Calculated properties

crystal; functional; stable charge state at midgap Fermi level [e]; most positive stable charge state [e]; minimum stable charge state [e]
Sb on Se's site in free-standing monolayer 2H-WSe2; HSE06 hybrid DFT; -1; 0.00; -1